Computed values

Within mBEEF, the SnV$_{2}$(100) surface [I4/mmm, tetragonal] (slab thickness = 6.5 Å) is found to have a workfunction of 3.9 eV. $\mathrm{Te_{P}}$ (next to 4 Al) in ordered In$_{0.4}$Al$_{0.6}$P$_{0.4}$As$_{0.6}$ [Cm, monoclinic] (1 out of 6) was studied in r²SCAN, where its substitution energy E$_{sub}$ equals 1.3 eV. The (010) surface of AcCN2F [P21/m] (12.3 Å film) was studied in r²SCAN+SOC, where its conduction band minimum below the vacuum level equals 0.8 eV. Within PBEsol, $\mathrm{Cr_{i}}$ (q = 0) in SnCrO$_{4}$ [I$\bar{4}$m2, tetragonal] (30-site supercell) is found to have a largest displacement of a host atom of 0.262 Å. $\mathrm{Rh_{Ni}}$ (q = 0) (next to 4 Nb, 2 Ni and 6 Rh) in Ni$_{3}$Rh$_{3}$Nb$_{2}$ [Pmmm, orthorhombic] (32-site supercell, all Δμ = 0 relative to the elemental phases) was studied in HSE06 (remark: doubtful: it includes the strain energy of another functional's geometry), where its defect formation enthalpy ΔH$_{f}$ equals -0.5 eV. Within PBEsol, $\mathrm{Zr_{Sc}}$ in Mn$_{4}$TiSc [F$\bar{4}$3m, cubic] (1 out of 4) is found to have a substitution energy E$_{sub}$ of -0.2 eV. $\mathrm{Cd_{Zn}}$ (site 1 of 4) in Zn$_{6}$SeTe$_{5}$ [Pmm2, orthorhombic] (1 out of 12) was studied in HSE06, where its substitution energy E$_{sub}$ equals 0.1 eV. A neutral Ru-on-Al antisite (8-fold site) in Ru2CoAl3 [P4/nmm] (24-atom cell) was studied in PBEsol, where its electronic DOS in a window of about ±0.4 eV centered on the Fermi energy equals 0.636 states/eV per atom, its spin polarisation of the electronic states near the Fermi level equals 0.09 % and its highest spin magnetic moment among all atomic sites equals 0.986 μ_B. ZnPtHfMg [F$\bar{4}$3m, cubic] was studied in r²SCAN+D3(BJ)+SOC (remark: doubtful: it includes the strain energy of another functional's geometry), where its heat of formation equals -0.7 eV/atom. $\mathrm{V_{Ge}}$ (q = 0) (site 2 of 3) in BaSi2-type SrGe$_{2}$ (24-site supercell) was studied in r²SCAN, where its calculated electronic gap between occupied and empty levels equals 0.155 eV. the CuCsBr$_{3}$(100) surface [I4/mmm, tetragonal] (slab thickness = 11.0 Å) was studied in PBEsol, where its surface energy per unit area equals 0.1 J m⁻². Within HSE06, a neutral Cl vacancy (next to 3 Cd) in a sheet of MgCd2Cl6 (27-atom cell) (remark: doubtful) is found to have a conduction band minimum below the vacuum level of 4.5 eV.